First-principles data

| crystal | case | functional | remark | result |
|---|---|---|---|---|
| first intermediate in the aqueous cleavage of the Mo-O bond of MoO2(OH)-OMoO2OH (a cluster model of MoO3) by H2O2 (keeping its O-O bond) | 3 further explicit waters, etchant at 1 mol/L, a path on which the metal first binds the new group; at this point: with the bond whole and a new group other than water on the metal | B3LYP-D4/C-PCM | - | interatomic distance r(Mo-O) for the bond to the departing group 1.871 Å |
| intermediate of the gas-phase reaction MoOF4 + Si(NH2)3 → MoF4 + Si(O)(NH2)3 | doublet, with both the old and the new bonds; second reactant: a molecular model of a K centre, which is a threefold Si with an unpaired electron; surface modeled: silicon nitride | ωB97X-D3(BJ) | - | Mo–O separation for the bond that undergoes scission in the reaction 1.76 Å; MBO of the Mo–O bond that breaks in the reaction 1.20; Si-O internuclear distance for the bond formed in going from reactants to products 1.74 Å; Mayer bond order for the silicon–oxygen bond established in the course of the reaction 0.78 |
| transition state in the aqueous cleavage of the Mo-O bond of MoO2(OH)-OMoO2OH (a cluster model of MoO3) by water (helped by NH3) | 3 further explicit waters, etchant at 1 mol/L, hydrolysis; at this point: Mo-O breaks and H transfer | B3LYP-D4/C-PCM | - | interatomic distance r(Mo-O) for the bond to the departing group 2.589 Å; magnitude of the imaginary vibrational frequency 675 cm-1 |
| gaseous Mo(O)Et⁺ | singlet, rearranged, cation of: ethyloxomolybdenum | ωB97X-D3(BJ) | a ground state's spin is unsure | distance between the molybdenum and oxygen atoms 1.612 Å; minimum Mo-C distance 2.077 Å |
| gaseous MoO2Cl2⁻ | doublet, anion of: dichlorodioxomolybdenum | ωB97X-D3(BJ) | - | center-to-ligand Mo-O separation 1.700 Å; center-to-ligand Mo-Cl separation 2.354 Å; Cl–Mo–Cl angle 95 deg; θ_Cl-Mo-O 111 deg; O–Mo–O angle 117 deg |
| first transition state (TS1) along the pathway by which HCl breaks the Mo–O bond of MoO2(OH)-OMoO2OH (a cluster representing MoO3) in water | 3 further explicit waters, etchant at 1 mol/L, its parts already together, a path on which the metal first binds the new group; at this point: Mo-Cl forms | B3LYP-D4/C-PCM | - | interatomic distance r(Mo-O) for the bond to the departing group 1.893 Å; magnitude of the imaginary vibrational frequency 206 cm-1; internuclear distance of the nascent Mo–Cl bond 2.979 Å; attack angle relative to the bond to the leaving group 78 deg |
| gaseous Mo(dmae) | name: (2-dimethylaminoethoxo)molybdenum | ωB97X-D3(BJ) | - | distance between the molybdenum and oxygen atoms 1.942 Å; distance between the molybdenum and nitrogen atoms 2.493 Å; θ_N-Mo-O 77 deg |
| first transition state in the aqueous cleavage of the Mo-O bond of MoO2(OH)-OMoO2OH (a cluster model of MoO3) by NH2OH (by its O) | 3 further explicit waters, etchant at 1 mol/L, a path on which the metal first binds the new group; at this point: Mo-O forms and H transfer | B3LYP-D4/C-PCM | - | interatomic distance r(Mo-O) for the bond to the departing group 1.881 Å; magnitude of the imaginary vibrational frequency 190 cm-1; internuclear distance of the nascent Mo–O bond 2.557 Å; attack angle relative to the bond to the leaving group 75 deg |
| gaseous Mo(dmae)⁻ | quintet, rearranged, anion of: (2-dimethylaminoethoxo)molybdenum | ωB97X-D3(BJ) | a ground state's spin is unsure | distance between the molybdenum and oxygen atoms 1.979 Å; distance between the molybdenum and nitrogen atoms 4.617 Å |
| gaseous MoO(NH2)2⁺ | doublet, cation of: diamidooxomolybdenum | ωB97X-D3(BJ) | - | distance between the molybdenum and oxygen atoms 1.630 Å; center-to-ligand Mo-N separation 1.884 Å; N–Mo–N angle 126 deg; θ_N-Mo-O 117 deg |
| the gas-phase reaction MoH2Cp2 + SiH3OH → MoH(OSiH3)Cp2 + H2 | second reactant: a molecular model of a lone silanol, in its smallest model; surface modeled: silica | ωB97X-D3(BJ) | - | Mo-O distance (new bond, first product) 2.07 Å; Mo-O Mayer BO (bond formed, product 1) 0.66; Hirshfeld charge q(Mo) in the first product 0.51 e; interatomic distance for the second product's new H-H bond 0.76 Å; Mayer bond order of the new H-H bond in the second product 1.00 |
| gaseous MoO2F2 | name: difluorodioxomolybdenum | ωB97X-D3(BJ) | - | center-to-ligand Mo-O separation 1.658 Å; center-to-ligand Mo-F separation 1.840 Å; F–Mo–F angle 111 deg; θ_F-Mo-O 110 deg; O–Mo–O angle 107 deg |
| intermediate 2 of the aqueous MoO2(OH)-OMoO2OH + HCl reaction (Mo-O bond breaking, cluster model of MoO3) | 3 further explicit waters, etchant at 1 mol/L, its parts already together, a path on which the metal first binds the new group; at this point: with the bond whole and a new group other than water on the metal | B3LYP-D4/C-PCM | - | interatomic distance r(Mo-O) for the bond to the departing group 2.050 Å; d(Mo–Cl) of the new bond 2.360 Å; bond angle between the newly attached and departing groups 156 deg |
| [MoCl5···HOSiH2OSiH2OH]‡ transition state on the gas-phase pathway to Mo(OSiH2OSiH2OH)Cl4 + HCl | doublet path; path: proton relay through the neighboring OH; second reactant: a molecular model of a pair of neighbouring silanols; surface modeled: silica | ωB97X-D3(BJ) | - | distance between the Mo and O atoms of the bond being made 1.94 Å; forming-bond Mo-O Mayer BO 0.70; distance between the H and Cl atoms of the bond being made 1.87 Å; forming-bond H-Cl Mayer BO 0.27; distance between the H and O atoms of the bond being made 1.02 Å; forming-bond H-O Mayer BO 0.82 |
| gaseous MoO2HBr | - | PBE0-D3(BJ) | - | Mo-O bond distance, center to ligand 1.662 Å; Mo-H bond distance, center to ligand 1.707 Å; Mo-Br bond distance, center to ligand 2.391 Å; partial charge on the central Mo from IAO population analysis 1.47 e; net atomic charge of the central molybdenum atom by Bader partitioning 2.32 e |
| gaseous MoO2Cl2(AsH3) | name: (arsine)dichlorodioxomolybdenum | ωB97X-D3(BJ) | - | center-to-ligand Mo-O separation 1.662 Å; center-to-ligand Mo-Cl separation 2.293 Å; distance between the molybdenum and arsenic atoms 2.870 Å; θ_As-Mo-Cl 77 deg; smallest As–Mo–O valence angle 86 deg; largest As–Mo–O bond angle 168 deg |
| the first transition state in the aqueous cleavage of the Mo-O bond of MoO2(OH)-OMoO2OH (a cluster model of MoO3) by H2SO4 | 3 further explicit waters, etchant at 1 mol/L, its parts already together, a path on which the metal first binds the new group; at this point: Mo-O forms | B3LYP-D4/C-PCM | - | interatomic distance r(Mo-O) for the bond to the departing group 1.870 Å; magnitude of the imaginary vibrational frequency 66 cm-1; internuclear distance of the nascent Mo–O bond 3.042 Å; attack angle relative to the bond to the leaving group 79 deg |
| gaseous MoO2ClI | name: chloroiododioxomolybdenum | ωB97X-D3(BJ) | - | center-to-ligand Mo-O separation 1.657 Å; distance between the molybdenum and chlorine atoms 2.243 Å; distance between the molybdenum and iodine atoms 2.571 Å; θ_Cl-Mo-I 111 deg; θ_Cl-Mo-O 110 deg; θ_I-Mo-O 109 deg |
| gaseous MoOFCl | name: chlorofluorooxomolybdenum | ωB97X-D3(BJ) | - | distance between the molybdenum and oxygen atoms 1.644 Å; distance between the molybdenum and fluorine atoms 1.873 Å; distance between the molybdenum and chlorine atoms 2.271 Å; θ_Cl-Mo-F 118 deg; θ_Cl-Mo-O 118 deg; θ_F-Mo-O 125 deg |
| gaseous MoOF⁻ | triplet, anion of: fluorooxomolybdenum | ωB97X-D3(BJ) | - | distance between the molybdenum and oxygen atoms 1.694 Å; distance between the molybdenum and fluorine atoms 1.930 Å; θ_F-Mo-O 143 deg |
| the transition state of the gas-phase oxygen transfer MoO2Br2 + CO → MoOBr2 + CO2 | singlet path | ωB97X-D3(BJ) | - | Mo-O distance (breaking bond) 1.80 Å; MBO(Mo–O) for the breaking bond 1.29; distance between the C and O atoms of the bond being made 1.67 Å; forming-bond C-O Mayer BO 0.44 |
| transition state of the gas-phase ligand exchange MoO2(acac)2 + AlH3 → MoH(O)2(acac) + AlH2(acac) | singlet path; acac: acetylacetonate | ωB97X-D3(BJ) | - | Mo-O distance (breaking bond) 2.12 Å; MBO(Mo–O) for the breaking bond 0.85; Al-H distance (breaking bond) 1.97 Å; MBO(Al–H) for the breaking bond 0.20; distance between the Mo and H atoms of the bond being made 1.73 Å; forming-bond Mo-H Mayer BO 0.76 |
| gaseous MoOBr⁻ | triplet, anion of: bromooxomolybdenum | ωB97X-D3(BJ) | a ground state's spin is unsure | distance between the molybdenum and oxygen atoms 1.684 Å; distance between the molybdenum and bromine atoms 2.489 Å; θ_Br-Mo-O 134 deg |
| gaseous MoO2Cl2(NMe3)⁻ | doublet, anion of: dichlorodioxo(trimethylamine)molybdenum | ωB97X-D3(BJ) | - | center-to-ligand Mo-O separation 1.713 Å; shortest centre–ligand Mo–Cl bond distance 2.387 Å; center-to-ligand d_max(Mo–Cl) 2.402 Å; distance between the molybdenum and nitrogen atoms 2.382 Å; Cl–Mo–Cl angle 92 deg; smallest Cl–Mo–N valence angle 85 deg |
| transition state of the gas-phase oxygen transfer MoO3 + CO → MoO2 + CO2 | singlet path | ωB97X-D3(BJ) | - | Mo-O distance (breaking bond) 1.82 Å; MBO(Mo–O) for the breaking bond 1.18; distance between the C and O atoms of the bond being made 1.64 Å; forming-bond C-O Mayer BO 0.50 |
| MoO3 model cluster MoO2(OH)-OMoO2OH at the second transition state of its molybdenum–oxygen bond scission by NH3 in aqueous medium | 3 further explicit waters, etchant at 1 mol/L, a path on which the metal first binds the new group; at this point: Mo-O breaks | B3LYP-D4/C-PCM | the vibrations don't confirm a saddle | interatomic distance r(Mo-O) for the bond to the departing group 3.335 Å; magnitude of the imaginary vibrational frequency 30 cm-1 |
| formation of MoOBr2 and CO2 from MoO2Br2 and CO by gas-phase O-atom transfer | - | ωB97X-D3(BJ) | - | reacting Mo-O bond length in reactant 1 1.66 Å; Mayer bond order of the first reactant's reacting molybdenum–oxygen bond 2.00; Hirshfeld charge of Mo in the first reactant 0.83 e |
| gaseous MoOCl⁻ | triplet, anion of: chlorooxomolybdenum | ωB97X-D3(BJ) | a ground state's spin is unsure | distance between the molybdenum and oxygen atoms 1.687 Å; distance between the molybdenum and chlorine atoms 2.345 Å; θ_Cl-Mo-O 136 deg |
| gaseous MoO2Cl2(py) | name: dichlorodioxo(pyridine)molybdenum | ωB97X-D3(BJ) | - | center-to-ligand Mo-O separation 1.669 Å; shortest centre–ligand Mo–Cl bond distance 2.282 Å; center-to-ligand d_max(Mo–Cl) 2.325 Å; distance between the molybdenum and nitrogen atoms 2.285 Å; Cl–Mo–Cl angle 91 deg; smallest Cl–Mo–N valence angle 77 deg |
| gaseous MoO(NEt2)4 | - | PBE0-D3(BJ) | - | Mo-O bond distance, center to ligand 1.688 Å; minimum Mo-N distance from the central atom to a ligand 1.956 Å; longest Mo-N bond length, centre to ligand 2.033 Å; partial charge on the central Mo from IAO population analysis 1.56 e; net atomic charge of the central molybdenum atom by Bader partitioning 2.48 e |
| first intermediate in the aqueous cleavage of the Mo-O bond of MoO2(OH)-OMoO2OH (a cluster model of MoO3) by HF with H3O⁺ | 3 further explicit waters, etchant at 1 mol/L, its parts already together, a path on which the metal first binds the new group; at this point: with the bond whole and a new group other than water on the metal | B3LYP-D4/C-PCM | - | interatomic distance r(Mo-O) for the bond to the departing group 1.915 Å; d(Mo–F) of the new bond 1.946 Å; bond angle between the newly attached and departing groups 152 deg |
| gas-phase reaction MoO2Br2 + HOSiH2OSiH2OH → MoO2(OSiH2OSiH2OH)Br + HBr | second reactant: a molecular model of a pair of neighbouring silanols; surface modeled: silica | ωB97X-D3(BJ) | the new group bends back onto the metal, which a surface may not allow | Mo-O distance (new bond, first product) 1.87 Å; Mo-O Mayer BO (bond formed, product 1) 0.84; H-O distance (new bond, first product) 0.96 Å; H-O Mayer BO (bond formed, product 1) 0.92; Hirshfeld charge q(Mo) in the first product 0.92 e |